PBEsol (partly with r2SCAN force constants) + T-matrix and Boltzmann transport gives As at the In position (As_In) in indium(III) phosphide (net charge +1, 1 unpaired e⁻, 1E20 defects/cc, free-carrier scattering omitted) (remark: the same calculation in r2SCAN missed its lab check on dopants that give free carriers; the defect's scattering is probably a little low; leaves out scattering by the defect's spin or reorientation; from a small supercell, whose images affect the defect strongly) a reduction of the lattice thermal conductivity at 300 K of 63 % and an added thermal resistivity at 300 K of 33 m K/kW.